compound	space group	theory	remark	energy of mixing ΔE$_{mix}$ (reference states: Nb$_3$HfO$_8$ and Ta$_3$HfO$_8$, both in space group Pmmm) [meV/atom]
Ta2NbHfO8	#47	PBEsol	doubtful: the cell and its end members may not have kept one structure	-9.584